Simulation summary

Calculations on trigonal N6Ta2TiV3 (space group #156) with PBEsol yield a compression modulus of 338 GPa.